At the r2SCAN level, Cu2GaAlTe4 (space group I-4) shows a magnetization M of 0.00 Bohr magnetons per atom.

At the r2SCAN+rVV10 level, Y5AlTe4 (space group No. 87) shows a magnetization M of 0.00 Bohr magnetons per atom.

According to r2SCAN, WRu3 (space group No. 194) has a magnetization M of 0.00 Bohr magnetons per atom.

According to r2SCAN+rVV10, rock-salt MnO (space group Fm-3m) has a magnetization M of 0.00 Bohr magnetons per atom.

At the HSE06 level, lanthanum oxyorthosilicate (space group No. 14) shows a magnetization M of 0.00 Bohr magnetons per atom.

At the r2SCAN+rVV10 level, PrAg2Sn2 (space group No. 139) (remark: 4f moments left out) shows a magnetization M of 0.00 Bohr magnetons per atom.

According to HSE06, SnSe5 (space group No. 12) has a magnetization M of 0.00 Bohr magnetons per atom.

At the r2SCAN level, Ta2Fe3Ga (space group P63/mmc) shows a magnetization M of 0.00 Bohr magnetons per atom.

According to r2SCAN, BaGa(BO3)F2 (space group P63/m) has a magnetization M of 0.00 Bohr magnetons per atom.

At the r2SCAN level, Ba2LaO3 (space group No. 71) shows a magnetization M of 0.00 Bohr magnetons per atom.

At the HSEsol level, TiGe2O6 (space group No. 136) shows a magnetization M of 0.00 Bohr magnetons per atom.

At the r2SCAN+rVV10 level, LiBa2In7 (space group No. 115) shows a magnetization M of 0.00 Bohr magnetons per atom.

At the r2SCAN level, RhIrIn2 (space group No. 225) shows a magnetization M of 0.00 Bohr magnetons per atom.

At the vdW-DF3-opt2 level, Ba2Ga (space group I4/mmm) shows a magnetization M of 0.00 Bohr magnetons per atom.

At the r2SCAN+rVV10 level, PbTiS2 (space group No. 166) shows a magnetization M of 0.00 Bohr magnetons per atom.

According to r2SCAN, Sr3Bi2O (space group No. 63) has a magnetization M of 0.00 Bohr magnetons per atom.